{"formula": "NbSr2N3", "sg": "#15", "case": "Ir_Nb, 1 out of 4", "xc": "PBEsol", "calculated energy separation between the highest filled and lowest empty states [eV]": 0.435}
{"formula": "Si3C", "sg": "#2", "xc": "GFN1-xTB (tight binding)", "D(E) averaged from about 0.4 eV below to about 0.4 eV above EF [states/eV per atom]": 0.204}
{"formula": "CuCo2Hf3(110) surface", "sg": "#123", "case": "4.4-Å-thick slab", "xc": "HSE06", "vacuum work function [eV]": 3.89}
{"formula": "ScMg4Ca3(110) surface", "sg": "#123", "case": "13.4-Å-thick slab", "xc": "MS-B86bl", "vacuum work function [eV]": 3.12}
{"formula": "Ga2MoTi2(100) surface", "sg": "#127", "case": "13.5-Å-thick slab", "xc": "PBEsol", "surface energy σ [J/m^2]": 2.43}
{"formula": "InSiS3", "sg": "C2/m", "xc": "LDA", "remark": "doubtful: it includes the strain energy of another functional's geometry", "formation energy per atom [eV per atom]": -0.64}
{"formula": "LuVO4", "sg": "C2/c", "case": "Pt substituting for Lu, 1 in 4", "xc": "r2SCAN+D3(BJ)-ATM", "substitutional energy [eV]": 11.56}
{"formula": "Al2Ga3In3P2As6", "sg": "#5", "xc": "TM", "remark": "doubtful: it includes the strain energy of another functional's geometry", "enthalpy of mixing ΔH_mix from the Pmm2 end members In3AlPAs3 and Ga3AlPAs3 [meV per atom]": 5.236}
{"formula": "Ga2Pt9Ta", "sg": "#123", "xc": "r²SCAN", "lattice parameter a [Å]": 3.939, "lattice constant c [Å]": 11.75}
{"formula": "Sr3As2P", "sg": "#189", "xc": "BEEF-vdW", "remark": "doubtful: it includes the strain energy of another functional's geometry", "formation energy per atom [eV per atom]": -1.10}
{"formula": "YHSe2", "case": "V_Y^{×} in a sheet, 32 atoms/cell", "xc": "HSE06", "calculated largest eigenvalue gap in the neighborhood of the Fermi level [eV]": 1.244, "calculated energy separation between the highest filled and lowest empty states [eV]": 0.349, "cell spin magnetic moment [μ_B]": 1, "largest atomic spin magnetic moment [μ_B]": 0.145}
{"formula": "MoW4TaN6", "sg": "#156", "case": "V_W^{×} (site 1 of 4), 48 atoms/cell", "xc": "HSE06", "D(E) averaged from about 0.4 eV below to about 0.4 eV above EF [states/eV per atom]": 0.421}
{"formula": "La4SbTe7", "sg": "#115", "case": "I_Te (site 2 of 5), 1 out of 14", "xc": "r²SCAN", "D(E) averaged from about 0.4 eV below to about 0.4 eV above EF [states/eV per atom]": 0.186}
{"formula": "Sb3AsS6", "sg": "#11", "case": "Bi_S (site 3 of 6), 1 out of 24", "xc": "r2SCAN+D3(BJ)", "substitutional energy [eV]": 1.48}
{"formula": "ZrSe2I2", "sg": "#12", "case": "2D slab, 1 monolayer", "xc": "HSE03+SOC", "IP [eV]": 6.07}
{"formula": "Ca2MgSbBi", "sg": "#36", "xc": "r2SCAN+SOC", "orientationally averaged effective hole mass (harmonic average) [m_e]": 0.170}
{"formula": "Ba2MnB2O6", "sg": "C2/m", "xc": "HSE06", "remark": "not the ground state", "formation energy per atom [eV per atom]": -2.70}
{"formula": "Al6AgNiTi4", "sg": "#44", "xc": "optB86b-vdW", "D(E) averaged from about 0.4 eV below to about 0.4 eV above EF [states/eV per atom]": 0.703}
{"formula": "MgB7", "sg": "C2/m", "case": "Cl substituting for B (site 1 of 5), 1 in 56", "xc": "TM", "calculated energy separation between the highest filled and lowest empty states [eV]": 0.180}
{"formula": "NiCa2C2", "sg": "#164", "case": "V_Ni^{×}, 30-atom host supercell, chemical potentials taken from the elemental phases", "xc": "PET-OMat-S (machine-learned potential)", "defect formation energy [eV]": 1.78}
{"formula": "Cu5Al11", "sg": "P4mm", "case": "Cd substituting for Al (site 7 of 7), 4.55% Cd", "xc": "r²SCAN", "lattice parameter a [Å]": 3.887, "lattice constant c [Å]": 15.37, "mean distance between the dopant and its 12 nearest neighbours [Å]": 2.799, "relative change in mean atomic volume [%]": 1.026}
{"formula": "ZrTa2C", "sg": "Cmmm", "case": "(100) surface, 4.8 Å film", "xc": "r2SCAN+rVV10", "calculated band gap Eg [eV]": 0.00}
{"formula": "MnTa4(110) surface", "sg": "#87", "case": "5.1-Å-thick slab", "xc": "MGGAC", "D(E) averaged from about 0.2 eV below to about 0.2 eV above EF [states/eV per atom]": 1.123}
{"formula": "Bi2BaLi4(11-20) surface", "sg": "#166", "case": "12.1-Å-thick slab", "xc": "PBEsol", "IP [eV]": 3.79}